Computed values

When the (001) surface of Ta2MoO6 (space group P42/mnm) (17.0 Å film) is calculated with LDA, the work function is 3.98 eV. We ran r²SCAN+rVV10+SOC on neutral antisite gallium on the palladium sublattice (Ga_Pd) (13-fold site) in Pd4GaAl3 (space group R3, No. 146) (32-atom cell) and found that its density of states within about 0.4 eV of the Fermi level is 0.170 states/eV per atom. When MnCoGe(10-10) surface (space group P-62m, No. 189) (10.5 Å film) is calculated with PBEsol, the theoretical band gap is 0.00 eV. We ran r2SCAN on Ti6CoCu5(010) surface (space group Cmm2, No. 35) (12.9 Å film) and found that its work function is 4.29 eV. When Cd5S4Te (space group I-4m2) is calculated with r2SCAN, the volume is 27.2 Å³/atom. When the (010) surface of Zr2S3 (space group C2/m) (16.1 Å film) is calculated with r²SCAN+SOC, the work function is 4.10 eV. We ran HSE06 on Ca4PbTe5(100) surface (space group I4/mmm, No. 139) (9.0 Å film) and found that its electron affinity is 3.08 eV. We ran PBEsol on VMo3(110) surface (space group Fm-3m, No. 225) (4.4 Å film) and found that its density of states within about 0.2 eV of the Fermi level is 1.276 states/eV per atom. When La3InGe (space group Fmmm, No. 69) is calculated with HISS, the density of states within about 0.2 eV of the Fermi level is 0.596 states/eV per atom. We ran OFR2 on Rh2CuGe (space group Fm-3m) and found that its density of states within about 0.4 eV of the Fermi level is 0.445 states/eV per atom. We ran TASK on Ba2HgPSb(100) surface (space group P21/m, No. 11) (7.6 Å film) and found that its electron affinity is 1.53 eV. When MgTi4N5 (space group Immm, No. 71) is calculated with r2SCAN, the energy of formation is -1.81 eV/atom. We ran HSE06 on Na2Tl3Br5(100) surface (space group C2/m, No. 12) (12.7 Å film) and found that its mean distance to the nearest neighbour is 3.009 Å, its distance between the film's outermost nuclei is 11.55 Å and its shortest distance between two atoms is 2.840 Å. When neutral antisite aluminum on the scandium sublattice (Al_Sc) in Sc3AlO (space group Pm-3m, No. 221) (40-atom cell, from the pure elements) is calculated with HSE06 (remark: doubtful: it includes the strain energy of another functional's geometry), the defect formation energy is 1.74 eV. When SnGe2SiTe4S4 (space group P2, No. 3) is calculated with SCAN+rVV10, the mean electron mass is 0.33 m_e. We ran SevenNet-l3i5 (machine-learned potential) on a neutral copper self-interstitial (Cu_i) in Pd3CuO6 (space group Cmmm, No. 65) (30-atom cell, from the pure elements) and found that its defect formation energy is 0.07 eV. We ran r2SCAN on a neutral In vacancy in Ti4InSbN2 (space group P-6m2) (32-atom cell) and found that its density of states within about 0.4 eV of the Fermi level is 0.600 states/eV per atom. When a slab model of the (001) surface of LaRuIn4 (about 15 Å thick (on the ordered crystal's own axes)) is calculated with r2SCAN, the work function is 3.37 eV. We ran rVV10 on a freestanding sheet of WMoS2Se2 (space group P2/m, No. 10) (1 layer) and found that its energy of formation is -0.63 eV/atom. When Sc4RhPd3(110) surface (space group P4/mmm, No. 123) (6.8 Å film) is calculated with HSE06, the theoretical band gap is 0.00 eV. When a neutral germanium monovacancy (V_Ge) (site 2 of 2) in Ge2BiGaTe5 (space group R3m, No. 160) (36-atom cell) is calculated with LDA, the density of states within about 0.4 eV of the Fermi level is 0.407 states/eV per atom. When a gallium-for-indium substitution (Ga_In) in a sheet of InSiTe3 (1 in 6) is calculated with HSE06 (remark: doubtful: it includes the strain energy of another functional's geometry), the substitution energy is 0.50 eV. We ran HSE12 on the (101) surface of YHfNi (space group P4/nmm) (14.6 Å film) and found that its work function is 2.77 eV. We ran Stillinger-Weber (force field) on ZnCd3Hg4Te8 (space group Cm, No. 8) and found that its volume is 33.1 Å³/atom. When Au3In2Bi2(001) surface (space group C2/m, No. 12) (17.2 Å film) is calculated with HSE06 (remark: doubtful: it includes the strain energy of another functional's geometry), the surface energy is 0.19 J/m2. We ran PBEsol on Nb4W3 (space group Fmmm, No. 69) (remark: doubtful: it relaxed to a cell whose proportions differ from the given one's by over 8%) and found that its volume is 16.6 Å³/atom. We ran HSE06 on neutral antisite scandium on the bismuth sublattice (Sc_Bi) in ScBiO3 (space group P-1, No. 2) (30-atom cell) (remark: doubtful: the cells may differ in a second way, such as a distortion that only some of them made, so their differences needn't come from the stated change) and found that its theoretical widest gap near the Fermi level is 3.556 eV and its theoretical gap between filled and empty levels is 3.556 eV. When CsAcTe2 (space group R-3m, No. 166) is calculated with HISS+SOC, the theoretical smallest direct gap is 2.813 eV and the hole mass (harmonic mean over directions) is 0.434 m_e. We ran rVV10 on a scandium-for-zirconium substitution (Sc_Zr) in ZrGeSSe3 (space group Cmc21, No. 36) (1 in 6) and found that its substitution energy is 0.30 eV. We ran EAM (force field) on Mo2Pd10Cu3Ag (space group Amm2) and found that its shear modulus (Hill average) is 35.91 GPa, its Young's modulus (Hill average) is 100.1 GPa, its highest zone-centre vibration of the computed cell is 216.3 cm⁻¹, its energy of mixing from MoPd5Ag2 and MoPd5Cu2 in the I4/mmm structure is 5.873 meV/atom, its Poisson's ratio (Hill average) is 0.393 and its longitudinal speed of sound in a polycrystal is 4.337 km/s. We ran vdW-DF-cx on a bismuth-for-hafnium substitution (Bi_Hf) in HfPt2S6 (space group R-3, No. 148) (1 in 4) (remark: doubtful: the moment doesn't fit the electron count, so bands are partly filled on this k-mesh) and found that its net spin moment of the cell is 0.673 μB and its largest spin moment on one atom is 0.052 μB. When a carbon-for-nitrogen substitution (C_N) (next to 4 Ti and 2 Zr) in ZrTi3N4 (space group I4/mmm, No. 139) (1 in 16) is calculated with HSE06, the density of states within about 0.4 eV of the Fermi level is 0.295 states/eV per atom.